Relaxed structures from a DFT study of the In vacancy at the In core of the 90° Shockley partial in InP (F-43m)

They can include metastable forms and reference structures, such as a clean host or a free molecule. Learned potentials proposed many of the starting structures, and made any amorphous part.

The defect in the dipole's cell (In287P288, net moment 1 μB), relaxed in r2SCAN:
575
Lattice="20.4103 -20.5032 0.021 22.9027 20.5032 -0.0398 0 0 16.707" pbc="T T T"
P 11.416 -10.674 0.015
P 21.135 -7.263 0.007
P 28.302 -7.26 0.006
In 23.543 -6.398 0.005
In 30.701 -6.426 0.026
P 30.783 -3.859 0.012
P 37.702 -3.922 -0.003
P 23.687 -3.835 0.003
In 18.915 -2.985 0.005
In 26.094 -2.957 -0.005
P 19.304 -0.443 0.004
P 36.888 2.936 -0.013
P 22.05 2.989 -0.004
P 14.988 3.111 -0.006
In 17.365 3.91 0.004
In 24.472 3.867 -0.01
P 24.59 6.421 -0.005
P 31.881 6.358 0.035
P 17.435 6.451 0.011
In 34.308 7.247 -0.012
In 12.644 7.265 -0.015
In 19.828 7.29 -0.001
In 27.012 7.268 -0.002
P 12.647 9.805 -0.008
P 19.843 9.841 0.005
P 27.05 9.828 -0.011
In 15.041 10.636 0.036
In 22.24 10.705 -0.011
In 29.471 10.685 -0.001
P 29.441 13.246 -0.027
P 22.196 13.262 -0.02
In 17.397 14.033 -0.005
In 24.603 14.121 -0.032
In 31.865 3.779 0.11
P 15.01 13.185 0.09
In 14.524 0.602 0.228
In 33.188 -3.082 0.288
P 33.939 -0.61 0.898
In 12.028 0.64 1.483
P 36.014 -0.624 1.736
In 12.668 -6.309 2.04
P 12.75 -3.722 1.955
P 30.043 -0.494 2.008
In 25.364 0.449 1.996
In 40.897 0.45 2.011
P 11.427 3.078 2.02
In 6.752 3.901 2.008
In 9.053 7.301 2.038
In 23.248 17.523 2.034
P 22.907 20.074 1.99
P 17.646 -17.506 2.076
In 20.063 -16.654 2.071
P 19.922 -14.098 2.084
P 27.08 -14.056 2.074
In 15.035 -13.268 2.092
In 22.329 -13.247 2.077
P 15.036 -10.687 2.09
P 22.287 -10.687 2.086
P 29.445 -10.663 2.085
In 31.856 -9.889 2.094
In 10.214 -9.772 2.108
In 17.464 -9.826 2.093
In 24.686 -9.823 2.086
P 31.845 -7.351 2.097
P 17.512 -7.256 2.102
P 24.718 -7.265 2.09
P 10.23 -7.187 2.089
In 19.94 -6.405 2.097
In 27.117 -6.417 2.089
P 27.222 -3.858 2.081
P 5.228 -3.82 2.084
P 20.088 -3.842 2.104
In 36.52 -3.136 2.099
In 22.513 -2.967 2.087
In 29.62 -3.036 2.095
In 7.657 -2.947 2.108
In 15.273 -2.943 2.074
P 22.916 -0.423 2.065
In 4.769 0.426 2.083
In 18.231 0.43 2.134
P 4.396 2.974 2.063
P 18.485 2.984 2.095
P 25.694 2.995 2.066
In 35.552 3.718 2.074
In 28.153 3.825 2.073
In 20.882 3.857 2.091
In 13.788 3.972 2.054
P 35.51 6.315 2.063
P 20.995 6.413 2.09
P 28.236 6.392 2.08
P 13.84 6.499 2.091
In 30.673 7.238 2.127
In 16.247 7.279 2.101
In 23.397 7.284 2.086
P 16.248 9.822 2.12
P 23.434 9.842 2.081
P 30.703 9.818 2.089
In 18.64 10.674 2.095
In 25.846 10.701 2.077
P 18.595 13.226 2.093
P 25.814 13.261 2.064
In 20.983 14.098 2.071
In 28.231 14.125 2.063
P 20.857 16.654 2.05
In 34.227 -6.532 2.225
P 7.233 -0.402 2.201
P 15.845 -0.442 2.162
P 33.034 2.884 2.248
P 34.17 -3.993 2.41
In 32.35 0.417 2.646
P 12.182 -0.399 3.884
P 39.598 -0.429 4.032
In 28.818 0.429 4.041
In 37.111 0.43 3.982
In 11.599 -2.908 4.1
P 3.556 -0.454 4.139
P 26.427 -0.434 4.136
In 1.151 0.434 4.132
P 14.899 2.985 4.134
P 36.863 2.972 4.142
P 7.899 3.143 4.144
In 39.308 3.838 4.119
In 10.286 3.976 4.109
P 10.254 6.508 4.13
P 29.503 13.306 4.15
P 24.449 16.652 4.131
In 19.652 17.533 4.126
P 21.236 -17.519 4.171
In 23.634 -16.657 4.171
P 16.283 -14.104 4.174
P 23.506 -14.104 4.174
In 18.707 -13.25 4.172
In 25.896 -13.244 4.175
P 11.42 -10.686 4.189
P 18.678 -10.687 4.176
P 25.851 -10.692 4.178
In 28.244 -9.86 4.176
In 13.834 -9.776 4.172
In 21.093 -9.834 4.176
P 21.136 -7.272 4.18
P 28.246 -7.319 4.18
P 13.86 -7.19 4.157
In 30.659 -6.586 4.191
In 16.309 -6.371 4.19
In 23.542 -6.404 4.178
In 9.028 -6.268 4.184
P 30.64 -4.063 4.169
P 37.714 -3.894 4.2
P 16.426 -3.805 4.205
P 23.678 -3.845 4.175
P 9.052 -3.662 4.179
In 3.955 -2.998 4.169
In 18.892 -2.968 4.19
In 26.084 -2.983 4.167
In 14.633 0.422 4.225
In 21.763 0.439 4.187
P 29.349 2.948 4.184
P 22.07 2.989 4.173
In 17.298 3.836 4.176
In 24.49 3.859 4.159
P 31.877 6.349 4.239
P 17.398 6.395 4.189
P 24.607 6.421 4.166
In 34.31 7.23 4.159
In 12.652 7.306 4.179
In 19.796 7.254 4.178
In 27.028 7.281 4.165
P 12.641 9.843 4.181
P 19.826 9.81 4.179
P 27.075 9.848 4.161
In 15.052 10.626 4.216
In 22.223 10.682 4.17
In 29.498 10.726 4.169
P 22.179 13.239 4.16
In 17.401 14.053 4.187
In 24.582 14.097 4.151
P 19.327 -0.432 4.254
In 8.252 0.637 4.298
In 31.848 3.771 4.331
P 15.031 13.165 4.267
In 32.927 -3.119 4.489
P 32.25 -0.63 5.127
In 10.93 0.634 5.821
P 30.17 -0.627 5.95
P 36.138 -0.496 6.128
In 40.838 0.435 6.136
In 29.582 -3.122 6.243
In 4.668 0.429 6.243
P 4.393 2.983 6.238
P 11.412 3.094 6.2
In 13.827 3.877 6.247
In 28.118 3.855 6.246
P 35.561 6.401 6.249
In 9.057 7.295 6.234
P 25.807 13.246 6.238
In 20.977 14.099 6.246
In 28.223 14.107 6.236
P 20.842 16.657 6.219
In 23.234 17.526 6.217
P 22.868 20.075 6.176
P 17.613 -17.515 6.255
In 20.036 -16.662 6.263
P 19.907 -14.104 6.266
P 27.081 -14.06 6.272
In 22.317 -13.254 6.27
In 15.077 -13.224 6.265
P 15.052 -10.655 6.259
P 22.278 -10.693 6.27
P 29.447 -10.664 6.266
In 31.851 -9.866 6.296
In 10.216 -9.776 6.277
In 17.481 -9.817 6.265
In 24.677 -9.832 6.27
P 17.526 -7.255 6.265
P 24.705 -7.275 6.27
P 31.846 -7.326 6.303
P 10.227 -7.191 6.275
In 19.951 -6.405 6.269
In 27.105 -6.445 6.273
In 12.662 -6.309 6.265
P 27.187 -3.89 6.268
P 5.213 -3.841 6.254
P 20.095 -3.846 6.27
P 12.73 -3.719 6.27
In 7.638 -2.958 6.256
In 22.519 -2.975 6.267
In 36.515 -3.044 6.273
In 15.231 -2.916 6.31
P 7.074 -0.443 6.272
P 22.919 -0.433 6.279
In 18.071 0.435 6.322
In 25.333 0.462 6.255
P 18.464 2.977 6.268
P 25.674 3.005 6.259
In 20.873 3.842 6.258
In 35.647 3.842 6.273
In 6.76 3.894 6.291
P 13.827 6.428 6.252
P 20.991 6.403 6.264
P 28.225 6.413 6.262
In 16.225 7.255 6.28
In 23.396 7.27 6.254
In 30.659 7.262 6.304
P 16.24 9.803 6.302
P 23.432 9.83 6.256
P 30.698 9.834 6.265
In 18.634 10.654 6.268
In 25.844 10.686 6.25
P 18.597 13.205 6.266
In 34.239 -6.521 6.37
P 15.596 -0.371 6.439
P 33.223 2.941 6.428
P 34.196 -3.977 6.485
In 33.854 0.466 6.815
P 10.482 -0.473 8.07
In 29.116 0.438 8.194
In 37.376 0.404 8.167
P 21.245 -17.521 8.345
P 13.884 -7.22 8.338
In 26.094 -2.957 8.349
In 11.26 -2.932 8.265
P 26.625 -0.427 8.267
P 39.766 -0.448 8.273
In 1.159 0.428 8.327
In 21.717 0.441 8.347
P 36.887 2.936 8.342
P 7.906 2.98 8.347
P 29.385 2.978 8.312
In 10.237 3.925 8.299
In 24.469 3.865 8.346
In 39.305 3.851 8.32
P 10.24 6.467 8.316
In 34.309 7.246 8.341
In 12.642 7.262 8.338
P 12.645 9.803 8.346
P 27.049 9.825 8.345
In 22.235 10.698 8.344
P 29.439 13.242 8.332
P 22.187 13.255 8.335
In 24.594 14.111 8.328
P 24.464 16.666 8.303
In 19.65 17.498 8.317
In 23.654 -16.67 8.375
P 16.285 -14.093 8.358
P 23.519 -14.107 8.352
In 18.709 -13.242 8.359
In 25.904 -13.22 8.367
P 11.417 -10.674 8.371
P 18.676 -10.678 8.359
P 25.875 -10.663 8.356
In 13.839 -9.795 8.354
In 21.092 -9.827 8.36
In 28.273 -9.818 8.358
P 21.135 -7.263 8.362
P 28.302 -7.261 8.361
In 8.947 -6.369 8.367
In 16.326 -6.395 8.357
In 23.543 -6.398 8.36
In 30.701 -6.427 8.382
P 30.784 -3.86 8.366
P 37.701 -3.923 8.351
P 8.846 -3.82 8.374
P 16.464 -3.836 8.361
P 23.688 -3.835 8.357
In 3.974 -2.972 8.355
In 18.912 -2.986 8.363
P 3.591 -0.43 8.376
P 19.297 -0.444 8.376
P 22.048 2.988 8.354
P 14.983 3.098 8.358
In 17.358 3.902 8.362
P 17.431 6.445 8.366
P 24.588 6.419 8.35
P 31.882 6.357 8.389
In 19.824 7.285 8.354
In 27.011 7.265 8.353
P 19.839 9.836 8.359
In 15.04 10.635 8.391
In 29.47 10.682 8.356
P 15.009 13.184 8.444
In 17.396 14.032 8.35
In 8.079 0.391 8.465
In 31.866 3.779 8.463
In 33.188 -3.082 8.642
In 14.484 0.591 8.586
P 33.94 -0.611 9.252
In 11.954 0.665 9.801
P 36.014 -0.625 10.092
P 12.724 -3.695 10.316
P 17.643 -17.507 10.434
In 20.062 -16.656 10.44
P 19.923 -14.099 10.441
P 27.086 -14.092 10.434
In 15.034 -13.268 10.447
In 22.334 -13.251 10.445
P 15.035 -10.687 10.445
P 22.288 -10.689 10.442
P 29.447 -10.676 10.441
In 17.464 -9.826 10.449
In 24.686 -9.822 10.444
P 24.718 -7.264 10.444
In 27.117 -6.418 10.444
In 12.656 -6.286 10.395
P 27.223 -3.858 10.434
P 5.229 -3.817 10.444
In 22.513 -2.968 10.442
In 29.62 -3.036 10.449
In 15.251 -2.941 10.431
P 30.044 -0.495 10.361
P 22.917 -0.425 10.421
In 4.909 0.393 10.449
In 25.364 0.448 10.351
In 40.892 0.449 10.382
P 4.432 2.952 10.412
P 25.694 2.994 10.42
P 11.411 3.096 10.37
In 35.552 3.718 10.429
In 28.153 3.825 10.427
In 20.874 3.852 10.448
In 13.769 3.974 10.409
P 35.51 6.315 10.418
P 20.991 6.409 10.445
P 28.236 6.392 10.434
P 13.837 6.499 10.443
In 9.048 7.283 10.412
In 23.393 7.28 10.44
P 23.431 9.838 10.435
P 30.703 9.817 10.445
In 18.637 10.672 10.45
In 25.843 10.7 10.432
P 18.592 13.223 10.448
P 25.814 13.258 10.418
In 20.981 14.095 10.427
In 28.231 14.137 10.422
P 20.853 16.651 10.406
In 23.244 17.521 10.396
P 22.896 20.07 10.385
In 31.854 -9.895 10.451
In 10.214 -9.768 10.463
P 31.845 -7.356 10.451
P 17.513 -7.257 10.457
P 10.227 -7.186 10.45
In 19.94 -6.406 10.452
P 20.088 -3.843 10.46
In 36.52 -3.138 10.454
In 7.61 -2.783 10.455
P 15.8 -0.438 10.534
In 18.195 0.425 10.497
P 18.475 2.979 10.454
In 6.824 3.846 10.516
In 30.673 7.238 10.481
In 16.242 7.277 10.455
P 16.246 9.82 10.474
In 34.226 -6.534 10.579
P 33.034 2.884 10.602
P 7.349 -0.276 10.744
P 34.17 -3.995 10.764
In 32.351 0.417 10.999
P 12.044 -0.363 12.253
In 37.109 0.43 12.34
P 39.592 -0.432 12.397
In 28.819 0.43 12.394
In 10.105 3.875 12.434
P 21.256 -17.521 12.524
In 23.672 -16.689 12.52
P 16.283 -14.104 12.528
P 23.52 -14.123 12.527
In 18.708 -13.251 12.527
In 25.909 -13.25 12.524
P 11.419 -10.685 12.543
P 18.679 -10.688 12.53
P 25.853 -10.695 12.531
In 28.246 -9.864 12.529
In 13.831 -9.77 12.523
In 21.094 -9.835 12.531
P 21.137 -7.273 12.534
P 28.247 -7.322 12.534
P 13.856 -7.183 12.506
In 30.659 -6.588 12.545
In 16.306 -6.37 12.543
In 23.542 -6.404 12.531
In 9.016 -6.234 12.532
P 30.641 -4.064 12.522
P 23.679 -3.845 12.528
P 9.009 -3.655 12.516
In 3.961 -2.97 12.522
In 18.885 -2.97 12.543
In 26.085 -2.983 12.52
In 11.522 -2.893 12.453
P 3.619 -0.432 12.505
P 26.429 -0.435 12.489
In 1.213 0.435 12.497
In 21.756 0.438 12.539
P 7.897 2.733 12.493
P 29.349 2.948 12.537
P 14.876 2.979 12.488
P 22.068 2.987 12.527
P 36.862 2.972 12.497
In 17.279 3.829 12.532
In 39.307 3.838 12.476
In 24.488 3.858 12.512
P 10.243 6.437 12.484
P 17.393 6.389 12.542
P 24.606 6.42 12.52
In 34.31 7.232 12.512
In 12.624 7.278 12.529
In 19.791 7.251 12.532
In 27.027 7.281 12.519
P 12.634 9.822 12.535
P 19.825 9.808 12.533
P 27.074 9.848 12.515
In 22.222 10.683 12.524
In 29.496 10.731 12.523
P 22.183 13.24 12.514
P 29.505 13.306 12.502
In 17.397 14.048 12.542
In 24.587 14.104 12.504
P 24.457 16.657 12.486
In 19.651 17.53 12.482
P 37.713 -3.898 12.555
P 16.419 -3.804 12.556
P 19.319 -0.434 12.604
In 14.539 0.421 12.575
P 31.877 6.349 12.593
In 15.042 10.615 12.569
P 15.028 13.156 12.62
In 31.848 3.771 12.684
In 32.927 -3.12 12.843
P 32.249 -0.63 13.481
P 30.169 -0.628 14.303
In 11.055 0.64 14.336
P 7.404 -0.264 14.356
P 36.133 -0.497 14.482
In 4.944 0.419 14.525
In 40.853 0.437 14.489
P 11.374 3.123 14.543
In 6.838 3.86 14.468
P 22.886 20.078 14.522
P 17.621 -17.515 14.607
In 20.048 -16.666 14.607
P 19.913 -14.106 14.618
P 27.092 -14.082 14.615
In 22.326 -13.26 14.611
In 15.076 -13.223 14.617
P 15.052 -10.655 14.608
P 22.28 -10.697 14.621
P 29.451 -10.671 14.617
In 31.851 -9.869 14.645
In 10.214 -9.771 14.628
In 17.48 -9.817 14.617
In 24.677 -9.832 14.617
P 17.526 -7.255 14.616
P 24.705 -7.275 14.623
P 10.223 -7.188 14.616
In 19.95 -6.406 14.621
In 27.105 -6.445 14.624
In 12.656 -6.303 14.613
P 27.187 -3.89 14.621
P 5.249 -3.807 14.597
P 20.096 -3.848 14.619
P 12.718 -3.712 14.605
In 29.582 -3.122 14.595
In 22.519 -2.976 14.618
In 36.514 -3.045 14.627
In 7.64 -2.785 14.594
P 22.922 -0.434 14.626
In 25.335 0.462 14.606
P 4.447 2.966 14.582
P 18.461 2.977 14.618
P 25.675 3.005 14.611
In 20.871 3.843 14.609
In 35.646 3.842 14.627
In 13.803 3.879 14.596
In 28.119 3.855 14.599
P 13.82 6.428 14.605
P 20.992 6.404 14.616
P 28.226 6.414 14.615
P 35.56 6.402 14.602
In 9.055 7.284 14.565
In 16.22 7.253 14.632
In 23.397 7.275 14.607
P 23.437 9.835 14.608
P 30.698 9.835 14.617
In 18.633 10.654 14.621
In 25.849 10.699 14.602
P 18.599 13.205 14.619
P 25.823 13.26 14.589
In 20.98 14.101 14.598
In 28.24 14.142 14.581
P 20.849 16.659 14.573
In 23.241 17.529 14.567
P 31.846 -7.329 14.656
In 34.238 -6.523 14.723
In 15.219 -2.917 14.658
In 18.057 0.435 14.665
In 30.659 7.264 14.657
P 16.238 9.801 14.655
P 34.195 -3.978 14.838
P 15.576 -0.368 14.769
P 33.222 2.942 14.782
In 33.851 0.467 15.169
P 10.501 -0.495 16.52
In 29.116 0.438 16.547
In 37.376 0.405 16.516
In 11.277 -2.964 16.627
P 3.674 -0.408 16.635
P 26.624 -0.427 16.619
P 39.765 -0.449 16.618
In 1.215 0.429 16.646
P 21.258 -17.523 16.691
In 23.666 -16.674 16.668
P 16.286 -14.092 16.709
P 23.524 -14.11 16.7
In 18.709 -13.241 16.706
In 25.906 -13.218 16.684
P 18.676 -10.678 16.711
P 25.876 -10.661 16.705
In 13.84 -9.798 16.703
In 21.092 -9.827 16.708
In 28.274 -9.816 16.701
P 13.885 -7.224 16.681
In 8.95 -6.37 16.706
In 16.326 -6.396 16.707
P 8.851 -3.819 16.686
P 16.467 -3.837 16.703
In 3.994 -2.957 16.678
In 8.075 0.418 16.661
In 21.722 0.442 16.692
P 7.901 3.001 16.654
P 29.384 2.978 16.665
In 10.238 3.93 16.669
In 39.307 3.851 16.668
P 10.242 6.471 16.663
P 24.482 16.678 16.656
In 19.652 17.499 16.668
